Nb4RhPt3 in P4/mmm / r2SCAN-L / DOS within ~0.2 eV of EF: 0.726 states/eV per atom
Pd6NiCu in P4/mmm, aluminum-for-nickel substitution, on 1 of 4 sublattice sites / PET-OMat-S (machine-learned potential) / substitutional energy: -2.54 eV
ordered Ta0.8Nb0.2W in Cmmm / DFT-HSE06 / V/N: 16.7 Å³/atom
FePdSb4 (001) surface in P2_1/c, 9.6 Å thin film / DFT-HSE06 / calculated band gap Eg: 0.00 eV